First-principles data

Compound & Case & Theory & Remark & Energy of the heaped or upright form less the flat-lying form [eV] \\
\hline
TaC(100)-supported Au_4 cluster (bare support) & adsorption only, no surface reaction & PBEsol & the same calculation in r2SCAN+rVV10 missed its lab check; a larger cell may hold a lower, longer shape & 0.20 \\
W_3 adsorbed on NH-for-N substituted TiN(111) (the next N layer fully replaced by NH) & adsorption only, no surface reaction & r2SCAN+rVV10 & this method missed its lab check; rests on an intact structure that is metastable against reacting with the surface; an idealized termination & -3.29 \\